Computed values

Mn2GeSe4 [I-42m] by r2SCAN+rVV10 → Mn root mean square displacement (1D RMSD) at 298 K 0.132 Å, Ge root mean square displacement (1D RMSD) at 298 K 0.116 Å, Se root mean square displacement (1D RMSD) at 298 K 0.127 Å
half-Heusler RuSbV by r2SCAN → mean vibrational wavenumber of the V sublattice 221 cm-1, mean vibrational wavenumber of the Ru sublattice 192 cm-1, mean vibrational wavenumber of the Sb sublattice 162 cm-1
bromellite (beryllia), evaluated at temperature T = 300 K by r2SCAN → phonon frequency below which 50% of the heat is carried 366 cm-1, phonon frequency below which 90% of the heat is carried 549 cm-1
Cd4Al6O12S [I-43m] by r2SCAN (remark: signs depend on the cell's orientation) → second-order nonlinear coefficient d14 -0.81 pm/V
I2O5 (diiodine pentoxide) [No. 14] by r2SCAN → I–O nearest-neighbor distance 1.78 Å
CuGaMg2Se4 [No. 121] by r2SCAN → NLO coefficient d_powder 3.75 pm/V, maximum SHG coefficient d for parallel pump and harmonic polarizations 5.13 pm/V, Miller δ 0.028 pm/V
NbOI2 [C2], at 600 K by r2SCAN+rVV10 → median mean free path of heat-carrying phonons 15 nm, median vg of heat-carrying phonons 2.7 km/s, median relaxation time of heat-carrying phonons 6.9 ps
F7LaSn [No. 14], holes by HSE06 + spin-orbit coupling (remark: The holes are so heavy that they may hop rather than move in bands, which the calculation assumes) → Seebeck coefficient α for a doping density of 1e+18/cm³ at 300 K 750 μV K⁻¹, Seebeck coefficient α for a doping density of 1e+19/cm³ at 300 K 551 μV K⁻¹, Seebeck coefficient α for a doping density of 1e+20/cm³ at 300 K 352 μV K⁻¹, Seebeck coefficient α for a doping density of 1e+21/cm³ at 300 K 142 μV K⁻¹
α-vanadium(IV) oxide sulfate by r2SCAN+U+rVV10 → upper limit of the phonon spectrum 1239 cm-1, ωLO,max at Γ 1235 cm-1, phonon band centre 520 cm-1, Debye characteristic temperature from the first moment of the phonon spectrum 998 K, maximum phonon gap width Δω_max 219 cm-1, zero-point vibrational energy (ZPVE) 96.7 meV/atom
H4Na2Pt [No. 139] by r2SCAN → dimensionless Fröhlich coupling strength for electrons 2.41, e⁻ polaron binding energy 81 meV, polaron effective mass m*p (electron) 0.91 m0, αh 6.28, average longitudinal optical (LO) phonon energy 32 meV
LiMnVF6 [P42nm] by HSE06 → ε_inf 2.29, real part of the refractive index 1.51, birefringence magnitude 0.023, normal-incidence reflectivity from ε∞ 0.042, electronic polarizability volume 7.54 Å³ per formula unit
H3K3Pd [No. 136] by r2SCAN (remark: has imaginary modes; without LO-TO splitting) → highest optical phonon frequency at Γ 1789 cm-1